Calculated properties

Within r²SCAN on r²SCAN+rVV10 geometries, the reaction B-O + HCl → B-Cl + H-O of one molecule with one B-O bond in borosilicate glass with an atomic ratio B:Si = 4:15 (modeled as Si30B8O72) (single representative site, bond length 1.37 Å, bond angle 131° at the leaving O, nearest neighbors 3 O for the attacked B and 1 B and 1 Si for the leaving O) (remark: barely checked against measurements; the glass is a bond-switching model; probably about 0.2 eV too low, to judge by coupled cluster on molecules; the highest of 2 saddles) is found to have a transition-state energy relative to the gas-phase molecule and pristine glass of 1.10 eV and an E_TS − E(lowest state of the molecule beside the bond) of 1.04 eV. Within r²SCAN+rVV10, the reaction Si-CH3 + HBr → Si-Br + CH4 of one molecule with one Si-CH3 bond in hydrogenated amorphous silicon carbide (SiC:H) with 42% H (modelled as Si40C44H60) (at one 1.86 Å bond picked as typical, with the attacked Si bonded to 4 C, and the leaving C to 3 H and 1 Si at angles of 107°, 113° and 114° to the bond) (remark: barely checked against measurements; the glass is a bond-switching model; probably about 0.2 eV too low, to judge by coupled cluster on molecules; the highest of 2 saddles) is found to have a transition-state energy relative to the gas-phase molecule and pristine glass of 1.65 eV and an E_TS − E(lowest state of the molecule beside the bond) of 1.55 eV.